Calculated properties

diamond cubic Si, Zn_Si-Te_Si associate, charge +1, spin 1/2, about Cs symmetry, nucleus: Te with 3 Si at 2.58 to 2.59 Å and 1 Zn at 2.69 Å, part of the defect, 3.94 Å from the atom with the most spin by PBEsol on HSE06 geometries (remark: probably depends on the cell's size; the isotropic part lacks core polarization; in a test radical the isotropic part was over 25% off the all-electron value) -> ¹²⁵Te isotropic hyperfine parameter a 24.2 MHz, anisotropic ¹²⁵Te hyperfine constant b (A∥ = a + 2b) -7.20 MHz